{"compound": "Co2Pd5Zn2Ga", "space_group": "C2/m, #12", "method": "PBE", "volume [Å³ per atom]": 14.2}
{"compound": "PbSrTi2O6", "space_group": "P4mm, #99", "system": "keeping the BaSrTi2O6 lattice", "method": "PBE", "remark": "doubtful", "hole mass (harmonic mean over directions) [m_e]": 1.587}